{"formula": "SiHCl3* → SiHCl2* + Cl* on tetragonal MoSi2(112), Si-terminated, 8.1 CO nm⁻² precoverage", "case": "1.24 nm² cell", "xc": "harmonic transition-state theory on rev-vdW-DF2", "remark": "this method missed its lab check on clean surfaces' barriers; the surface itself rearranges; the layer rearranges into a lower form than its reference; an adsorbed state may be short-lived; the layer has a lower arrangement that the search missed; the barrier may be too high, as the path starts above the reactants' lowest state; counts from the reactant's rearranged layer; the top may be too high, as its layer is in a higher form than the reactant's; may include a further rebuilding of the surface; a lower path, on which other bonds change too, may exist; may be too fast, as any rise to the separated fragments isn't counted", "log10(k_f/s⁻¹) at 200 °C": -5.2, "log10(k_f/s⁻¹) at 300 °C": -2.2, "log10(k_f/s⁻¹) at 400 °C": -0.1}
{"formula": "α-Ge", "case": "substitutional carbon impurity paired with a vacancy (C_{Ge}–v_{Ge}), at the measured lattice, charge -3, spin 1/2, about Cs symmetry, nucleus: Ge with 4 Ge at 2.45 to 2.46 Å, 5.81 Å from the atom with the most spin", "xc": "DD-PBE0 on HSE06 geometries", "remark": "the isotropic part lacks core polarization", "isotropic hyperfine coupling A_iso of the ⁷³Ge nucleus [MHz]": -1.80, "⁷³Ge anisotropic hf coupling A_aniso (A∥ = A_iso + 2A_aniso) [MHz]": -0.69}
{"formula": "CuAu-ordered Ga0.5Al0.5As", "case": "palladium atom occupying a gallium lattice site (Pd_{Ga}), an ordered alloy", "xc": "DFT-HSE06", "shortest Pd–As bond length, q = -2 [Å]": 2.44, "off-centre displacement of the Pd atom at charge -2 [Å]": 0.04}
{"formula": "BAs (F-43m) with a substitutional beryllium concentration of 2.3×10²¹ cm⁻³ (6.25% of the boron sublattice)", "case": "periodic array of neutral dopants, at the undoped r2SCAN lattice, no spin-orbit coupling", "xc": "HSE06 on r2SCAN geometries", "remark": "not checked against measurements", "number of mobile holes per impurity atom": 1, "calculated undoped host band gap [eV]": 1.820}
{"formula": "amorphous GaZnO_x (Ga/Zn = 2/1)", "case": "O atom (neighbours Ga at 1.87 Å (which has 5 O), Ga at 1.92 Å (3 O), Zn at 1.93 Å (4 O); 3.07 Å from the defect) at an O vacancy (charge 0; the missing O was bonded to 3 Ga; nearest metals Ga at 1.6 Å, Ga at 1.7 Å, Ga at 2.4 Å, Ga at 2.8 Å and Zn at 3.1 Å), 1 eV broadening, energy scale calibrated to ZnO's measured peak", "xc": "LAK with a full core hole on r2SCAN geometries", "remark": "not checked against measurements; a learned potential made the glass; includes a lasting rearrangement of the glass", "oxygen K-edge photoabsorption cross section at peak 1 of 3 [Mb]": 0.83, "peak absorption cross section at the oxygen K edge (2nd peak out of 3) [Mb]": 0.99, "O K-edge XANES peak cross-section (peak 3 of 3) [Mb]": 0.57}
{"formula": "clean Pt(111)", "case": "Cl atom (in AlCl2; bonded to Al) of the adsorbed product of the step AlCl3 → AlCl2* + Cl*, coverage 0.94 per nm²", "xc": "r2SCAN ΔSCF on r2SCAN+rVV10 geometries", "remark": "its lab check passed, but had no case like this; the program warned about the relaxation's electronic state; the product may have lower forms", "BE(Cl 2p3/2) relative to the Fermi edge with single-line experimental calibration [eV]": 198.18}
{"formula": "an O vacancy near the interface of amorphous Al2O3 on SnO(001)", "case": "6.1 Å into the amorphous Al2O3 from interface 2, at a site bonded to 3 Al", "xc": "HSE06+D3(BJ)", "remark": "one site in one model", "integrated spin density in charge state +1 [μ_B]": 1, "minimum Al–Al distance across the vacancy (q = +1) [Å]": 3.35, "max. Hirshfeld spin per atom (Al, q = +1) [μ_B]": 0.39}
{"formula": "Ga_Hf near the a-HfO2/a-InGa3Zn2O8 interface", "case": "0.8 Å into the amorphous HfO2 from interface 2, at a site bonded to 6 O", "xc": "DFT-HSE06", "remark": "one site in one model; involves a charge at which the stack's own anions bond to each other; this method missed its lab check; includes rebonding", "configuration coordinate displacement ΔQ for the +1/-1 transition [amu^½ Å]": 12.0}
{"formula": "Ru", "sg": "P63/mmc, hexagonal", "case": "B_i-O_i defect pair, 96-site supercell", "xc": "PBEsol on rescaled r2SCAN geometries", "remark": "not checked against measurements; may not be converged with the cell's size; only an order of magnitude, with no vibrational entropy", "base-10 logarithm of the mass-action constant for pair formation at 100 °C (dilute solution, concentrations per host atom)": 1.7, "base-10 logarithm of the mass-action constant for pair formation at 400 °C (dilute solution, concentrations per host atom)": 1.4}
{"formula": "bare Mo(110)", "case": "C atom (bonded to 2 H, N and C, and to Mo of the surface) of intact adsorbed Hf(NEt2)4, coverage 0.65 per nm²", "xc": "RPBE ΔSCF on r2SCAN+rVV10 geometries", "remark": "its lab check passed, but had no case like this", "BE(C 1s) relative to the Fermi edge with single-line experimental calibration [eV]": 285.50}
{"formula": "protolytic elimination of HF from Ti(OH)F3 + H2O to form Ti(OH)2F2 in the gas phase", "xc": "transition-state theory with Eckart tunneling on ωB97M-V//ωB97X-D3(BJ)", "remark": "this method missed its lab check on rates", "log10(k_∞/cm³ molecule⁻¹ s⁻¹) at 100 °C": -19.3, "log10(k_∞/cm³ molecule⁻¹ s⁻¹) at 200 °C": -18.1, "log10(k_∞/cm³ molecule⁻¹ s⁻¹) at 300 °C": -17.4, "log10(k_∞/cm³ molecule⁻¹ s⁻¹) at 400 °C": -16.8}
{"formula": "wurtzite GaN", "sg": "P63mc", "case": "Si on Ga's site next to interstitial N, charge +1, spin 1/2, about Cs symmetry, nucleus: Ga with 4 N at 1.93 to 1.95 Å, 4.55 Å from the atom with the most spin, mean of 2 alike", "xc": "DD-PBE0 on HSE06 geometries", "remark": "the isotropic part lacks core polarization", "⁶⁹Ga isotropic hyperfine coupling [MHz]": 7.16, "⁶⁹Ga anisotropic hyperfine parameter b (A∥ = a + 2b) [MHz]": 1.53}
{"formula": "β-Si3N4", "sg": "P63/m, hexagonal", "case": "hafnium atom occupying a silicon lattice site paired with a missing nitrogen atom (Hf_{Si}–v_{N}), charge 0, spin 1/2, on the N site with 3 Si at a mean 1.73 Å, about Cs symmetry, nucleus: Si with 3 N at 1.75 Å, 2.76 Å from the atom with the most spin", "xc": "r2SCAN on HSE06 geometries", "spin density integrated over the atom's Voronoi cell [electrons]": 0.203}
{"formula": "bilayer of GaSe-type GaInS2 (S-Ga-In-S from the bottom) sliding from AbbA BccB to AbbA CaaC stacking", "case": "sites lettered from the bottom, anions in capitals", "xc": "r2SCAN+rVV10", "in-plane lattice parameter a constrained to the monolayer value [Å]": 3.709}
{"formula": "amorphous-phase ZrSiO4", "case": "reaction Si-O + H2 → Si-H + H-O of one molecule with one Si-O bond, at one 1.67 Å bond picked as typical, with the attacked Si bonded to 4 O, and the leaving O to 1 Si and 2 Zr at angles of 126° and 129° to the bond", "xc": "r2SCAN+rVV10", "remark": "barely checked against measurements; a learned potential made the glass; probably about 0.2 eV too low, to judge by coupled cluster on molecules; the search is unsure in glasses with a metal", "transition-state energy relative to the gas-phase molecule and pristine glass [eV]": 2.44}
{"formula": "Cu-for-Sc substitution at the Al3Sc(111)‖3C-SiC(111) (Si-terminated) coincidence interface", "case": "one solute atom per 1.16 nm², matched at 4:13 surface cells, rotated by 13.9°, SiC strained by 4.1% and 4.1%", "xc": "DFT-r2SCAN", "remark": "not checked against measurements; an idealized interface, with no sites tried inside the SiC; the conductor would break within itself first; includes a transfer of charge that parted faces wouldn't have", "E_seg^surf for solute left on SiC after separation (reference: substitutional site in bulk Al3Sc, negative if bound) [eV]": 0.42}
{"formula": "amorphous InZnO_x (In/Zn = 5/1)", "case": "H atom (neighbours In at 1.84 Å (which has 4 O), In at 2.18 Å (4 O); nearest O at 2.62 and 2.73 Å) at an O vacancy holding one H (charge -1; as H on metal; the missing O was bonded to 4 In; nearest metals In at 1.7 Å, In at 2.4 Å, In at 2.4 Å, In at 2.8 Å and Zn at 3.4 Å)", "xc": "LAK on r2SCAN geometries", "remark": "such values missed their lab check, which had only other elements; a learned potential made the glass; metals trap two of the electrons, and in HSE06 such forms are almost never as stable as charge +1", "NQCC C_Q for ²H [MHz]": 0.048, "EFG asymmetry parameter η": 0.28}
{"formula": "HfO2", "sg": "Pca21, orthorhombic", "case": "aluminum atom occupying a hafnium lattice site paired with a fluorine atom occupying an oxygen lattice site (Al_{Hf}–F_{O}), charge -1, spin 1/2, on the O site with 3 Hf at a mean 2.10 Å, about C1 symmetry, nucleus: Hf with 7 O at 2.06 to 2.27 Å, 3.46 Å from the atom with the most spin", "xc": "DFT-HSE06", "remark": "hardly checked against measurements for such a metal; this charge is never the stable one; the electron may be partly the host's own; the orbital term is left out, and may be large; the isotropic part lacks core polarization", "principal component of A(¹⁷⁷Hf) with the smallest absolute value [MHz]": -5.80, "hafnium-177 hyperfine interaction tensor eigenvalue with the middle absolute value [MHz]": -10.7, "hafnium-177 hyperfine interaction tensor eigenvalue farthest from zero [MHz]": -11.5}
{"formula": "amorphous MgSiO3", "case": "one N2 molecule, at one cell's lowest site, centred 2.6 Å from the nearest atom of the undisturbed glass, closest contact N to Mg 2.19 Å", "xc": "rev-vdW-DF2 on r2SCAN+rVV10 geometries", "remark": "not checked against measurements; a learned potential made the glass; bonds of the glass change", "E_sol (vs. free gas, < 0 if bound) [eV]": 0.48}
{"formula": "low-cristobalite SiO2(101) carrying 4.9 single (Q³) SiOH groups per 100 Å²", "case": "reaction O-SiH2I* + OH → O-SiHI* + H2O (hydrogen abstraction by a radical; following O-H* + SiH2I2 → O-SiH2I* + HI; the grafted Si is bonded to one O of the surface), 1.63 nm² cell", "xc": "r2SCAN+rVV10", "reaction-induced change in the cell's outward surface dipole, with any gaseous byproduct removed, relative to the surface before the step [e Å]": 0.02}
{"formula": "monoclinic ZrO2", "case": "tantalum atom occupying a zirconium lattice site paired with an yttrium atom occupying a zirconium lattice site (Ta_{Zr}–Y_{Zr}), in its lowest form at each charge", "xc": "DFT-HSE06", "remark": "not checked against measurements", "(+/0) level relative to the valence band maximum [eV]": 0.37, "d(E_T − E_V)/dp, +1/0 level [meV/GPa]": -4, "pressure coefficient of E_C − ε(+1/0) [meV/GPa]": 0}
{"formula": "SiH2Cl2* → SiH2Cl* + Cl* on the Si-terminated NbSi2(10-12) surface with 7.8 CH3O/nm² preadsorbed", "case": "1.53 nm² cell", "xc": "rev-vdW-DF2", "remark": "this method missed its lab check on clean surfaces' barriers; the surface itself rearranges; an adsorbed state may be short-lived; it may split as it lands; the layer rearranges into a higher form than its reference, and a lower one may exist; only an estimate, as no saddle converged; further bonds break past the saddle", "activation energy (E_a) relative to the adsorbed reactant state [eV]": 1.50}
{"formula": "L12 Al3Sc Σ5 (310)[001] symmetric tilt boundary with Ni replacing Al", "case": "0.95 solute atoms per nm²", "xc": "DFT-r2SCAN", "nearest-neighbour Ni–Al spacing (minimum) [Å]": 2.42, "Δδ_n (normal expansion, relative to clean GB) [Å]": -0.07}
{"formula": "amorphous phase of In-Ga-Zn-O with 1:3:2 cation stoichiometry", "case": "O atom (bonded to 1 In and 2 Ga; 2.55 Å from the defect) at an O vacancy with one H 2.1 Å away (charge -1; as H on metal; the missing O was bonded to 1 In, 1 Ga and 1 Zn; the metals nearest to the vacant site are Zn at 1.5 Å, Ga at 1.6 Å, In at 2.4 Å, Ga at 3.1 Å and Zn at 3.3 Å)", "xc": "DFT-r2SCAN", "remark": "such values missed their lab check; a learned potential made the glass; the structure isn't a minimum in HSE06; metals trap two of the electrons, and in HSE06 such forms are almost never as stable as charge +1", "¹⁷O QCC (C_Q) [MHz]": 5.37, "EFG asymmetry parameter η": 0.68}
{"formula": "amorphous InGaO_x (In/Ga = 2/1)", "case": "Ga atom (neighbours O at 1.90, 1.93, 1.94 and 2.06 Å; H at 1.57 Å; nearest metal Ga at 3.04 Å; 1.57 Å from the defect) at an O vacancy holding one H (charge -1; as H on metal; the missing O was bonded to 1 In and 2 Ga; nearest metals In at 1.5 Å, Ga at 2.1 Å, Ga at 2.1 Å, In at 3.2 Å and Ga at 3.4 Å)", "xc": "LAK ΔSCF on r2SCAN geometries", "remark": "not checked against measurements; a learned potential made the glass; the structure isn't a minimum in HSE06; it may ionize in a larger cell; metals trap two of the electrons, and in HSE06 such forms are almost never as stable as charge +1; without the cell's charged background, about 0.2 eV higher per unit of positive charge", "ΔBE(Ga 2p) relative to the Ga mean in the defect-free film [eV]": -0.40}
{"formula": "F/graphene (single atom, free-standing sheet, C₆-ring vacancy with its 6 edge atoms replaced by O)", "xc": "r2SCAN+rVV10", "remark": "an electronic state is unsure", "ΔZPE (transition state minus adsorbed state) for passage through the sheet [eV]": -0.05}
{"formula": "bixbyite Sc2O3", "case": "magnesium atom occupying a scandium lattice site paired with a zirconium atom occupying a scandium lattice site (Mg_{Sc}–Zr_{Sc}), in its lowest form at each charge", "xc": "DFT-HSE06", "remark": "the pair may not be bound; not checked against measurements", "lowest of the three principal elastic dipole components, charge -2, Fermi level pinned to the VBM (positive = lattice dilation) [eV]": 4.4, "median eigenvalue of P_ij for q = -2 and E_F = E_v (positive = lattice expansion) [eV]": 7.0, "P_max(q = -2, E_F = E_VBM), largest eigenvalue of the elastic dipole tensor (positive = expansion) [eV]": 8.2}
{"formula": "single Al_N substitution 0.8 Å below the N-terminated (10-11) surface of ε-TaN", "case": "Al relaxes off the site", "xc": "rev-vdW-DF2", "shortest Al–Ta distance [Å]": 2.69}
{"formula": "dissociation of AlH(CH3)2* into AlH(CH3)* and CH3* on the Al-terminated Al3Ta(110) slab precovered by N(CH3)2 at 3.6 per nm²", "case": "1.4 nm² cell", "xc": "harmonic transition-state theory on rev-vdW-DF2", "remark": "this method missed its lab check on clean surfaces' barriers; an adsorbed state may be short-lived; the layer rearranges into a higher form than its reference, and a lower one may exist; only an estimate, as no saddle converged", "common logarithm of the rate constant of the back reaction in s⁻¹ per site, at 300 °C and unit coverages": 5.9}
{"formula": "F-doped 2H-MoS2 (P63/mmc, 6.25% of S sites substituted, 2.3×10²¹ cm⁻³)", "case": "bulk layered crystal, periodic array of neutral dopants, at the undoped r2SCAN+rVV10 lattice, site symmetry m, no spin-orbit coupling", "xc": "TASK on r2SCAN+rVV10 geometries", "remark": "not checked against measurements; another form is close in energy, and other methods may prefer it", "total magnetization per dopant atom [μ_B]": 1, "local spin moment m_F [μ_B]": 0.04, "magnetic moment on the ligands of F [μ_B]": 1.01}
{"formula": "reaction Al(CH3CH(CH2)CH3)3* → Al(CH3CH(CH2)CH3)2* + CH3CH(CH2)CH3* on Al-terminated RuAl(100) precovered with 1.9 tmm per nm²", "case": "1.61 nm² cell, tmm: trimethylenemethane", "xc": "optB88-vdW//rev-vdW-DF2", "remark": "the same calculation in rev-vdW-DF2 missed its lab check on clean surfaces' barriers; any barrier to entering the layer is left out", "transition-state energy referenced to the vapor-phase reactant [eV]": -0.39}
{"formula": "amorphous Ga-Zn oxide (Ga:Zn = 1:1)", "case": "O atom (bonded to 2 Ga and 1 Zn at 1.81 to 1.97 Å), defect-free, quenched sample 8", "xc": "HSE06 on r2SCAN geometries", "remark": "such values missed their lab check; a learned potential made the glass", "¹⁷O QCC (C_Q) [MHz]": 5.09}